Relaxed structures from a DFT study of these cases:
- a Si dangling bond (backed by two Si and one Ge, a centre of the Pb family) with added O near the interface of SiO2 on Si0.75Ge0.25(001) strained to Si
- a Si dangling bond (backed by two Si and one Ge, a centre of the Pb family) near the interface of SiO2 on Si0.75Ge0.25(001) strained to Si

They can include metastable forms and reference structures, such as a clean host or a free molecule. Learned potentials proposed many of the starting structures, and made any amorphous part.

A periodic cell (Ge20H5O70Si113, charge -1), relaxed in r2SCAN:
208
Lattice="10.8886 0 0 0 10.8886 0 0.5327 0.1803 30.2467" pbc="T T T"
O 2.822 8.21 0.122
O 8.329 2.713 0.222
Si 4.433 4.103 0.606
Si 1.666 7.107 0.56
Si 3.959 9.324 0.586
Si 1.294 1.309 0.696
Si 7.266 1.552 0.732
Si 7.457 7.397 0.748
Si 9.161 9.114 0.738
Si 9.435 3.793 0.814
Si 2.825 5.419 1.81
Si 2.845 0.059 1.934
Si 0.109 8.209 1.95
Si 5.582 8.221 1.933
Si 5.698 2.768 2.035
Si 8.318 5.539 1.954
Si 8.302 10.862 2.089
Si 0.039 2.627 2.162
Si 4.193 6.796 3.243
Si 4.21 1.427 3.31
Si 1.492 4.1 3.3
Si 1.473 9.583 3.317
Si 6.991 4.172 3.385
Si 9.692 6.831 3.364
Si 6.843 9.579 3.4
Si 9.603 1.311 3.517
Si 2.858 8.203 4.642
Si 2.863 2.789 4.697
Ge 5.52 5.472 4.734
Si 8.286 8.217 4.704
Ge 5.496 0.053 4.784
Si 8.297 2.792 4.783
Ge 0.128 5.442 4.754
Ge 0.122 10.85 4.827
Ge 1.501 1.435 6.148
Ge 1.509 6.882 6.126
Ge 6.921 6.879 6.141
Si 4.13 9.541 6.139
Ge 6.901 1.456 6.177
Si 4.162 4.118 6.152
Si 9.636 4.109 6.186
Si 9.589 9.523 6.184
Si 8.265 0.046 7.544
Si 2.837 5.494 7.538
Si 8.271 5.484 7.54
Si 5.516 8.237 7.527
Si 10.975 8.204 7.537
Si 2.819 10.916 7.544
Si 5.512 2.803 7.557
Si 10.99 2.771 7.554
Si 4.145 1.438 8.894
Si 9.601 1.431 8.916
Si 1.47 4.129 8.897
Si 6.898 4.14 8.915
Si 4.166 6.883 8.912
Si 9.612 6.864 8.902
Si 1.438 9.568 8.907
Si 6.877 9.591 8.896
Si 8.252 8.246 10.248
Ge 5.493 0.077 10.288
Si 2.827 2.807 10.289
Si 8.261 2.809 10.3
Ge 5.513 5.496 10.314
Ge 10.956 5.461 10.284
Si 2.81 8.243 10.292
Ge 10.947 10.929 10.309
Ge 1.453 1.464 11.703
Ge 6.863 1.48 11.718
Si 4.14 4.14 11.733
Si 9.587 4.149 11.729
Ge 1.467 6.835 11.7
Ge 6.926 6.897 11.704
Si 4.112 9.629 11.695
Si 9.537 9.579 11.688
Si 10.877 8.168 12.995
Si 5.51 8.299 13.007
Si 2.787 0.095 13.126
Si 10.952 2.812 13.092
Si 8.264 5.515 13.137
Si 8.193 10.95 13.081
Si 5.502 2.856 13.151
Si 2.811 5.467 13.158
Si 1.318 9.53 14.293
Si 9.519 1.489 14.399
Si 4.211 6.957 14.383
Si 6.826 9.592 14.45
Si 4.135 1.503 14.518
Si 1.403 4.105 14.543
Si 6.891 4.207 14.539
Si 9.596 6.904 14.514
Si 10.811 10.862 15.603
Si 2.748 8.278 15.653
Si 8.22 8.3 15.841
Si 8.294 2.882 15.904
Ge 10.93 5.507 15.93
Ge 5.684 5.803 15.875
Ge 5.489 10.98 15.884
Si 2.964 2.992 15.96
O 1.099 0.871 16.304
Si 4.066 4.684 17.089
Si 1.728 6.736 17.072
Si 3.888 9.68 17.123
Si 9.334 9.893 17.132
Si 7.145 1.258 17.164
Si 9.518 4.28 17.426
O 2.587 2.378 17.484
Ge 6.997 7.111 17.514
O 8.253 0.138 17.647
O 2.889 5.709 17.609
Si 1.809 0.988 17.737
H 10.481 3.311 18.04
O 2.837 10.646 17.987
O 4.732 4.006 18.401
O 1.149 7.538 18.359
O 6.452 1.95 18.467
Si 5.351 8.548 18.546
O 10.002 9.24 18.48
O 0.668 1.04 18.87
Si 6.01 3.364 19.146
Si 8.308 5.686 19.136
O 7.214 4.389 19.183
O 9.679 6.7 19.172
Si 10.689 7.923 19.167
O 5.909 9.844 19.417
O 4.718 7.525 19.669
Si 11.05 1.227 20.389
O 9.437 1.085 20.598
O 5.536 3.034 20.642
O 11.213 8.338 20.649
O 8.096 5.948 20.84
O 0.597 2.695 20.873
Si 5.727 10.31 20.958
O 4.657 0.606 21.197
Si 4.741 7.538 21.286
O 0.833 10.918 21.262
O 7.148 10.858 21.463
Si 4.627 2.168 21.628
O 3.101 2.649 21.591
O 1.758 4.961 21.551
Si 11.064 9.511 21.736
Si 8.682 0.254 21.781
O 3.228 7.23 21.774
O 5.219 9.01 21.791
Si 1.678 3.357 21.863
O 5.731 6.424 21.888
O 9.473 9.744 21.983
Si 7.228 5.869 22.19
Si 2.475 6.029 22.529
O 7.101 4.357 22.805
O 5.27 2.398 23.103
O 0.89 9.113 23.122
O 8.748 1.07 23.174
O 3.588 5.164 23.329
O 1.144 3.078 23.364
O 7.793 6.788 23.438
O 1.464 6.615 23.643
Si 6.29 3.42 23.843
H 1.693 3.348 24.106
Si 0.722 7.931 24.204
O 10.071 7.574 24.409
Si 8.182 1.188 24.674
O 7.272 2.519 24.764
Si 8.6 7.092 24.801
O 5.456 4.347 24.886
Si 4.025 5.08 24.867
O 7.318 10.745 25.075
O 4.13 6.554 25.516
O 2.843 4.202 25.564
O 1.324 8.411 25.615
O 9.451 1.382 25.665
O 8.702 5.723 25.687
O 7.973 8.273 25.749
O 5.489 8.827 25.913
H 2.767 10.471 25.965
Si 6.964 9.507 26.068
O 0.835 2.691 26.37
Si 4.616 7.641 26.612
Si 2.152 9.331 26.654
Si 10.23 2.202 26.811
Si 2.114 3.555 26.848
O 9.395 3.552 27.165
Si 9.006 5.133 27.159
O 3.322 8.364 27.271
O 3.181 2.58 27.565
O 5.351 4.126 27.633
O 7.006 10.148 27.58
O 5.487 6.813 27.715
O 10.244 5.983 27.813
O 1.156 9.907 27.8
O 5.442 1.417 27.936
O 1.702 4.748 27.851
O 10.414 1.158 28.045
O 7.673 5.32 28.058
Si 4.638 2.788 28.229
Si 6.085 5.423 28.302
Si 6.228 0.189 28.663
Si 0.607 5.528 28.746
Si 11.074 10.753 28.779
O 9.948 9.76 29.406
O 1.379 6.755 29.47
O 5.167 10.158 29.483
H 7.703 7.348 29.558
O 7.276 0.899 29.669
O 4.479 3.089 29.816
O 10.897 4.494 29.826
O 5.795 5.358 29.906
H 2.345 2.464 29.975
O 1.001 0.366 30.077

A periodic cell (Ge20H5O70Si113, charge +1), relaxed in HSE06:
208
Lattice="10.8886 0 0 0 10.8886 0 0.5327 0.1803 30.2467" pbc="T T T"
O 2.816 8.2 0.169
O 8.317 2.723 0.269
Si 4.406 4.142 0.638
Si 1.656 7.107 0.599
Si 3.937 9.321 0.635
Si 1.284 1.278 0.709
Si 7.243 1.577 0.769
Si 9.435 3.79 0.844
Si 7.46 7.389 0.78
Si 9.148 9.121 0.757
Si 2.817 5.433 1.855
Si 2.82 0.037 1.974
Si 8.319 5.533 1.983
Si 0.096 8.211 1.971
Si 5.581 8.21 1.95
Si 5.676 2.784 2.054
Si 8.287 10.863 2.101
Si 0.046 2.61 2.172
Si 4.206 1.413 3.318
Si 1.5 4.078 3.309
Si 4.202 6.788 3.268
Si 1.469 9.558 3.349
Si 6.995 4.158 3.404
Si 9.698 6.817 3.379
Si 6.849 9.56 3.407
Si 9.611 1.29 3.522
Si 2.869 2.769 4.7
Ge 5.528 5.454 4.748
Si 2.87 8.183 4.659
Si 8.292 8.198 4.705
Ge 5.5 0.034 4.781
Si 8.311 2.767 4.782
Ge 0.14 5.415 4.753
Ge 0.121 10.829 4.843
Ge 1.531 6.84 6.125
Ge 6.94 6.852 6.144
Si 4.151 9.515 6.141
Ge 1.516 1.413 6.15
Ge 6.924 1.417 6.169
Si 4.18 4.078 6.151
Si 9.663 4.071 6.18
Si 9.6 9.484 6.187
Si 5.542 2.764 7.542
Si 2.858 5.443 7.53
Si 8.305 5.443 7.516
Si 5.538 8.207 7.526
Si 10.994 8.16 7.522
Si 2.847 10.895 7.529
Si 8.279 10.889 7.54
Si 11.006 2.734 7.565
Si 4.198 1.388 8.88
Si 9.611 1.378 8.91
Si 1.51 4.077 8.901
Si 6.943 4.093 8.881
Si 4.191 6.83 8.885
Si 9.645 6.804 8.883
Si 1.463 9.538 8.858
Si 6.914 9.539 8.901
Si 2.826 8.207 10.219
Si 8.295 8.173 10.231
Si 8.263 2.748 10.285
Si 2.898 2.756 10.269
Ge 10.987 5.41 10.277
Ge 5.579 5.46 10.266
Ge 5.534 10.911 10.292
Ge 10.967 10.862 10.277
Ge 1.521 1.375 11.633
Ge 1.481 6.85 11.647
Si 4.149 9.521 11.641
Si 4.248 4.095 11.685
Si 9.609 4.066 11.69
Ge 6.969 6.839 11.703
Si 9.584 9.487 11.667
Ge 6.892 1.42 11.752
Si 11.03 2.736 12.992
Si 2.959 5.544 12.981
Si 10.897 8.109 13.048
Si 5.553 8.247 13.003
Si 2.8 10.828 13.042
Si 8.264 10.849 13.048
Si 8.296 5.418 13.114
Si 5.514 2.793 13.199
Si 1.505 4.236 14.208
Si 9.716 1.29 14.307
Si 1.403 9.421 14.349
Si 4.058 1.348 14.432
Si 4.282 6.904 14.405
Si 6.843 9.563 14.439
Si 9.563 6.806 14.531
Si 7.01 4.107 14.58
Si 2.59 2.791 15.638
Si 2.843 8.219 15.73
Si 10.862 10.66 15.69
Si 8.539 2.656 15.765
Ge 11.142 5.487 15.791
Ge 5.527 0.122 15.869
Ge 5.669 5.647 15.9
Si 8.115 8.172 15.852
O 1.176 2.397 16.671
O 3.574 3.26 16.837
Si 10.518 3.473 16.856
Si 7.284 1.226 17.113
Si 1.83 6.652 17.145
Si 9.263 9.707 17.097
Si 3.806 9.866 17.093
Si 1.178 0.771 17.346
Si 4.197 4.652 17.388
Ge 6.741 7.182 17.542
O 2.668 0.145 17.559
O 8.271 10.909 17.63
O 2.963 5.644 17.765
O 6.702 2.122 18.339
H 10.474 3.512 18.328
O 1.046 7.323 18.392
O 9.908 9.011 18.431
Si 5.156 8.702 18.639
O 0.365 0.996 18.709
O 5.094 4.27 18.672
O 7.699 4.45 19.121
O 9.554 6.454 19.104
Si 6.402 3.464 19.184
Si 10.575 7.721 19.158
Si 7.998 6.04 19.386
O 5.877 9.914 19.474
O 4.567 7.667 19.763
Si 11.035 1.162 20.317
O 9.454 1.177 20.715
O 0.855 2.545 20.717
O 6.034 3.022 20.673
O 10.99 8.141 20.654
O 7.777 6.314 20.975
Si 5.677 10.426 21.005
O 0.797 10.727 20.992
O 4.688 0.801 21.115
O 3.396 3.045 21.16
Si 4.526 7.71 21.392
Si 4.809 2.365 21.503
O 7.123 10.891 21.508
O 1.644 4.944 21.599
Si 10.976 9.421 21.648
Si 1.888 3.328 21.69
Si 8.66 0.294 21.843
O 3.022 7.297 21.8
O 4.993 9.205 21.829
O 9.421 9.763 21.933
O 5.52 6.66 22.094
Si 7.011 6.132 22.406
Si 2.33 6.051 22.57
O 6.989 4.587 22.892
O 5.222 2.577 23.045
O 0.84 9.097 23.022
O 1.609 2.728 23.158
O 8.718 1.05 23.254
O 3.486 5.25 23.359
O 7.656 7.008 23.6
O 1.292 6.616 23.662
H 1.983 3.142 23.94
Si 6.219 3.547 23.878
Si 0.652 8.001 24.194
O 9.989 7.738 24.439
Si 8.095 1.245 24.728
O 7.221 2.605 24.714
O 5.349 4.409 24.929
Si 3.917 5.141 24.904
Si 8.555 7.245 24.931
O 7.195 10.834 25.131
O 2.747 4.222 25.549
O 1.325 8.527 25.542
O 4.032 6.606 25.557
O 9.338 1.452 25.734
O 8.699 5.848 25.749
O 7.959 8.411 25.889
O 5.444 8.85 25.944
H 2.742 10.574 25.996
Si 6.88 9.594 26.141
O 0.757 2.71 26.38
Si 4.54 7.69 26.649
Si 2.106 9.421 26.643
Si 2.026 3.59 26.848
Si 10.156 2.256 26.863
O 9.352 3.631 27.194
Si 8.958 5.208 27.216
O 3.251 8.44 27.277
O 3.104 2.65 27.589
O 6.909 10.229 27.637
O 5.281 4.174 27.667
O 1.607 4.802 27.817
O 5.393 6.853 27.753
O 1.065 9.962 27.759
O 10.17 6.045 27.922
O 5.348 1.473 28.002
O 10.346 1.207 28.09
O 7.594 5.378 28.058
Si 4.553 2.85 28.268
Si 6.013 5.47 28.331
Si 6.145 0.259 28.728
Si 0.564 5.553 28.788
Si 11.017 10.786 28.787
O 9.916 9.776 29.428
O 1.373 6.746 29.52
H 7.715 7.325 29.594
O 5.115 10.208 29.552
O 7.214 0.956 29.711
O 4.401 3.16 29.851
O 10.897 4.49 29.86
O 5.759 5.397 29.937
H 2.37 2.418 30.002
O 0.976 0.364 30.076

A periodic cell (Ge20H5O70Si113, charge +1), relaxed in HSE06:
208
Lattice="10.8886 0 0 0 10.8886 0 0.5327 0.1803 30.2467" pbc="T T T"
O 2.814 8.196 0.172
O 8.316 2.719 0.269
Si 4.401 4.134 0.639
Si 1.655 7.103 0.601
Si 3.936 9.317 0.635
Si 1.279 1.277 0.71
Si 7.242 1.572 0.769
Si 9.433 3.786 0.846
Si 7.454 7.388 0.779
Si 9.145 9.118 0.756
Si 2.813 5.429 1.857
Si 2.817 0.036 1.972
Si 8.313 5.53 1.98
Si 0.092 8.207 1.97
Si 5.577 8.208 1.953
Si 5.672 2.777 2.053
Si 8.285 10.86 2.104
Si 0.041 2.608 2.175
Si 4.2 1.41 3.317
Si 1.493 4.077 3.313
Si 4.196 6.787 3.269
Si 1.463 9.557 3.347
Si 6.986 4.158 3.4
Si 9.691 6.816 3.377
Si 6.843 9.56 3.409
Si 9.605 1.291 3.526
Si 2.864 2.766 4.701
Ge 5.521 5.453 4.749
Si 2.861 8.182 4.658
Si 8.286 8.197 4.705
Ge 5.492 0.033 4.783
Si 8.299 2.769 4.781
Ge 0.128 5.416 4.755
Ge 0.117 10.828 4.844
Si 4.172 4.079 6.15
Ge 1.519 6.842 6.125
Ge 6.932 6.853 6.145
Si 4.139 9.515 6.141
Ge 1.511 1.412 6.152
Ge 6.912 1.42 6.169
Si 9.644 4.077 6.181
Si 9.592 9.486 6.186
Si 5.53 2.767 7.546
Si 2.845 5.442 7.526
Si 8.288 5.449 7.529
Si 5.527 8.208 7.524
Si 10.983 8.163 7.524
Si 2.838 10.892 7.536
Si 8.27 10.893 7.535
Si 10.993 2.739 7.553
Si 4.185 1.392 8.885
Si 9.607 1.383 8.899
Si 1.485 4.083 8.892
Si 6.924 4.095 8.893
Si 4.179 6.828 8.877
Si 9.631 6.817 8.891
Si 1.452 9.534 8.867
Si 6.899 9.548 8.894
Si 2.821 8.196 10.221
Si 8.277 8.194 10.233
Si 2.856 2.751 10.259
Si 8.271 2.754 10.279
Ge 10.978 5.422 10.28
Ge 5.542 5.455 10.278
Ge 5.532 10.922 10.295
Ge 10.953 10.87 10.276
Si 4.14 9.525 11.627
Ge 1.499 1.371 11.651
Ge 6.909 1.432 11.744
Si 4.175 4.089 11.679
Si 9.607 4.075 11.693
Ge 1.476 6.847 11.663
Ge 6.948 6.847 11.685
Si 9.564 9.519 11.675
Si 11.017 2.75 13.019
Si 2.893 5.508 13.039
Si 10.897 8.144 13.025
Si 5.541 8.255 12.989
Si 2.794 10.815 13.042
Si 5.476 2.782 13.134
Si 8.278 5.431 13.092
Si 8.267 10.883 13.092
Si 1.506 4.131 14.327
Si 4.108 1.31 14.394
Si 9.732 1.337 14.377
Si 4.259 6.912 14.377
Si 1.375 9.444 14.368
Si 6.843 9.55 14.44
Si 6.886 4.158 14.488
Si 9.565 6.837 14.479
Si 2.751 2.705 15.697
Si 8.28 2.663 15.682
Si 2.799 8.164 15.707
Ge 11.064 5.498 15.812
Si 8.169 8.203 15.833
Si 10.909 10.723 15.759
Ge 5.693 5.745 15.88
Ge 5.484 10.929 15.879
O 3.906 3.288 16.677
O 1.644 2.204 16.802
Si 9.884 3.798 16.872
Si 7.196 1.18 17.123
Si 3.814 9.715 17.118
Si 9.294 9.739 17.097
Si 1.81 6.602 17.154
Si 1.316 0.73 17.418
Si 4.277 4.697 17.359
Ge 6.841 7.189 17.53
O 8.273 10.931 17.615
O 2.932 5.55 17.719
O 2.679 10.769 17.727
H 10.299 3.359 18.218
O 6.677 2.111 18.352
O 1.077 7.311 18.41
O 9.91 8.994 18.425
Si 5.228 8.635 18.637
O 0.415 0.967 18.735
O 5.151 4.34 18.67
O 7.761 4.425 19.086
O 9.601 6.437 19.134
Si 6.423 3.476 19.177
Si 10.603 7.726 19.167
Si 8.04 6.023 19.383
O 5.889 9.901 19.445
O 4.663 7.604 19.775
Si 11.068 1.16 20.327
O 9.481 1.173 20.713
O 0.868 2.556 20.726
O 6.055 3.061 20.673
O 11.018 8.162 20.657
O 7.777 6.275 20.966
Si 5.698 10.427 20.973
O 0.826 10.744 21.042
O 4.728 0.816 21.079
O 3.418 3.048 21.154
Si 4.569 7.701 21.4
Si 4.835 2.375 21.491
O 7.149 10.879 21.474
O 1.671 4.951 21.596
Si 1.91 3.333 21.689
Si 11 9.431 21.668
Si 8.679 0.291 21.835
O 3.058 7.293 21.791
O 5.007 9.214 21.804
O 9.442 9.762 21.946
O 5.557 6.679 22.147
Si 7.043 6.122 22.419
Si 2.361 6.053 22.567
O 7.012 4.581 22.913
O 5.247 2.569 23.037
O 0.856 9.091 23.041
O 8.711 1.051 23.245
O 1.64 2.738 23.161
O 3.513 5.248 23.36
O 7.725 7 23.588
O 1.327 6.617 23.663
H 2.014 3.156 23.94
Si 6.233 3.536 23.887
Si 0.688 7.995 24.212
O 10.033 7.721 24.492
Si 8.104 1.234 24.726
O 7.226 2.592 24.729
O 5.356 4.392 24.937
Si 3.93 5.134 24.908
Si 8.586 7.234 24.943
O 7.21 10.82 25.13
O 2.752 4.222 25.548
O 1.378 8.526 25.549
O 4.045 6.595 25.568
O 9.353 1.439 25.725
O 8.698 5.831 25.757
O 7.974 8.399 25.891
O 5.459 8.837 25.942
H 2.773 10.581 26.036
Si 6.894 9.582 26.142
O 0.766 2.703 26.377
Si 4.56 7.68 26.657
Si 2.137 9.418 26.664
Si 2.034 3.583 26.846
Si 10.167 2.242 26.858
O 9.36 3.614 27.196
Si 8.965 5.191 27.223
O 3.279 8.434 27.298
O 3.114 2.64 27.582
O 6.916 10.22 27.637
O 5.291 4.165 27.671
O 1.616 4.788 27.823
O 5.417 6.844 27.757
O 1.08 9.945 27.773
O 10.179 6.031 27.92
O 5.354 1.465 28.004
O 10.357 1.192 28.083
O 7.607 5.357 28.074
Si 4.559 2.842 28.268
Si 6.025 5.458 28.338
Si 6.151 0.249 28.728
Si 0.571 5.542 28.79
Si 11.024 10.774 28.79
O 9.916 9.769 29.428
O 1.377 6.739 29.519
H 7.706 7.328 29.593
O 5.118 10.2 29.553
O 7.218 0.947 29.713
O 4.396 3.154 29.85
O 10.899 4.484 29.864
O 5.76 5.388 29.943
H 2.361 2.416 29.999
O 0.972 0.358 30.084

A periodic cell (Ge20H5O70Si113, net moment 1 μB), relaxed in HSE06:
208
Lattice="10.8886 0 0 0 10.8886 0 0.5327 0.1803 30.2467" pbc="T T T"
O 2.826 8.194 0.168
O 8.328 2.717 0.266
Si 4.41 4.135 0.639
Si 1.667 7.101 0.603
Si 3.946 9.315 0.637
Si 1.289 1.277 0.711
Si 7.253 1.572 0.77
Si 9.445 3.783 0.85
Si 7.466 7.387 0.778
Si 9.157 9.117 0.756
Si 2.824 5.427 1.859
Si 2.827 0.034 1.971
Si 8.326 5.529 1.98
Si 0.103 8.206 1.97
Si 5.588 8.206 1.952
Si 5.683 2.778 2.052
Si 8.296 10.858 2.102
Si 0.052 2.604 2.178
Si 4.212 1.408 3.316
Si 1.505 4.073 3.315
Si 4.209 6.784 3.27
Si 1.474 9.555 3.348
Si 6.999 4.156 3.401
Si 9.704 6.814 3.377
Si 6.856 9.557 3.409
Si 9.616 1.286 3.527
Si 2.877 2.762 4.702
Si 2.873 8.179 4.658
Si 8.299 8.194 4.706
Ge 5.505 0.031 4.782
Si 8.311 2.766 4.781
Ge 0.142 5.415 4.755
Ge 5.535 5.451 4.751
Ge 0.129 10.826 4.846
Ge 1.533 6.839 6.127
Ge 6.947 6.85 6.147
Si 4.153 9.511 6.14
Ge 1.525 1.407 6.155
Ge 6.925 1.417 6.171
Si 4.186 4.074 6.151
Si 9.658 4.074 6.178
Si 9.606 9.482 6.188
Si 5.544 2.763 7.547
Si 2.86 5.438 7.527
Si 8.306 5.444 7.528
Si 5.541 8.206 7.524
Si 10.998 8.159 7.526
Si 2.853 10.885 7.537
Si 8.284 10.891 7.537
Si 11.007 2.738 7.551
Si 4.199 1.387 8.884
Si 9.624 1.382 8.898
Si 1.497 4.081 8.893
Si 6.943 4.091 8.892
Si 4.197 6.822 8.877
Si 9.648 6.81 8.892
Si 1.467 9.527 8.872
Si 6.914 9.544 8.894
Si 2.837 8.184 10.224
Si 8.292 8.186 10.23
Si 2.867 2.745 10.253
Si 8.29 2.752 10.281
Ge 10.994 5.42 10.288
Ge 5.565 5.452 10.276
Ge 5.549 10.921 10.296
Ge 10.97 10.87 10.274
Si 4.156 9.518 11.623
Ge 1.511 1.372 11.652
Ge 6.932 1.426 11.745
Si 4.195 4.082 11.664
Si 9.621 4.074 11.702
Ge 1.501 6.836 11.678
Ge 6.969 6.841 11.69
Si 9.578 9.513 11.664
Si 11.031 2.742 13.022
Si 2.916 5.475 13.042
Si 10.911 8.148 13.018
Si 5.558 8.252 12.989
Si 2.81 10.81 13.033
Si 5.496 2.784 13.121
Si 8.295 5.434 13.107
Si 8.291 10.874 13.091
Si 1.518 4.12 14.338
Si 4.138 1.298 14.375
Si 9.719 1.35 14.379
Si 4.277 6.904 14.371
Si 1.386 9.453 14.364
Si 6.858 9.547 14.445
Si 6.902 4.137 14.492
Si 9.613 6.835 14.484
Si 2.798 2.694 15.681
Si 8.331 2.7 15.684
Si 2.804 8.149 15.691
Ge 11.063 5.446 15.787
Si 8.208 8.21 15.825
Si 10.932 10.757 15.752
Ge 5.738 5.765 15.875
Ge 5.502 10.932 15.889
O 3.992 3.334 16.573
O 1.81 2.168 16.868
Si 9.615 4.077 17.009
Si 7.224 1.221 17.102
Si 1.787 6.579 17.109
Si 3.824 9.687 17.107
Si 9.315 9.764 17.087
Si 4.296 4.721 17.329
Si 1.355 0.723 17.424
Ge 6.889 7.195 17.532
O 8.284 10.949 17.604
O 2.931 5.543 17.681
O 2.667 10.686 17.76
H 10.251 3.431 18.181
O 6.695 2.134 18.35
O 1.072 7.296 18.381
O 9.919 9.005 18.419
Si 5.248 8.62 18.622
O 0.435 0.96 18.734
O 5.124 4.333 18.665
Si 6.39 3.476 19.195
O 7.702 4.444 19.243
O 9.607 6.462 19.207
Si 10.619 7.737 19.156
Si 8.043 6.039 19.413
O 5.872 9.896 19.455
O 4.682 7.586 19.77
Si 11.042 1.172 20.307
O 11.071 8.196 20.636
O 9.45 1.157 20.684
O 0.801 2.58 20.733
O 5.983 3.018 20.671
O 7.775 6.357 20.996
Si 5.68 10.407 20.981
O 4.686 0.775 21.125
O 0.813 10.786 21.069
O 3.359 3.004 21.19
Si 4.567 7.68 21.388
Si 4.783 2.341 21.506
O 7.127 10.871 21.491
O 1.65 4.956 21.588
Si 1.853 3.334 21.694
Si 11.004 9.449 21.655
Si 8.666 0.278 21.814
O 3.05 7.287 21.776
O 5.011 9.184 21.816
O 9.435 9.751 21.926
O 5.527 6.648 22.162
Si 7.028 6.127 22.42
Si 2.347 6.054 22.552
O 7.012 4.573 22.891
O 5.218 2.565 23.047
O 0.845 9.108 23.041
O 8.719 1.036 23.231
O 1.555 2.772 23.177
O 3.488 5.24 23.355
O 7.678 6.992 23.624
O 1.318 6.624 23.653
H 1.969 3.177 23.942
Si 6.227 3.534 23.864
Si 0.672 7.999 24.196
O 10.015 7.72 24.467
Si 8.109 1.234 24.705
O 7.225 2.588 24.705
O 5.362 4.401 24.92
Si 3.932 5.136 24.893
Si 8.578 7.233 24.946
O 7.22 10.82 25.13
O 1.351 8.517 25.548
O 2.764 4.224 25.554
O 4.051 6.599 25.551
O 9.355 1.452 25.709
O 8.713 5.834 25.765
O 7.983 8.4 25.907
O 5.467 8.841 25.941
H 2.763 10.568 26.007
Si 6.902 9.585 26.142
O 0.772 2.705 26.377
Si 4.563 7.68 26.642
Si 2.129 9.41 26.647
Si 10.17 2.243 26.849
Si 2.041 3.584 26.845
O 9.367 3.614 27.198
Si 8.972 5.191 27.227
O 3.278 8.431 27.28
O 3.117 2.639 27.584
O 6.923 10.223 27.637
O 5.296 4.163 27.665
O 5.417 6.841 27.745
O 1.621 4.79 27.822
O 1.088 9.947 27.766
O 10.183 6.029 27.932
O 5.358 1.464 28.002
O 10.357 1.186 28.068
O 7.61 5.356 28.072
Si 4.564 2.842 28.266
Si 6.027 5.458 28.332
Si 6.157 0.251 28.729
Si 0.58 5.54 28.796
Si 11.03 10.775 28.783
O 9.928 9.768 29.425
O 1.388 6.737 29.521
H 7.719 7.327 29.592
O 5.127 10.199 29.552
O 7.225 0.952 29.709
O 4.407 3.155 29.847
O 10.915 4.477 29.867
O 5.761 5.391 29.935
H 2.374 2.419 30.005
O 0.981 0.368 30.07
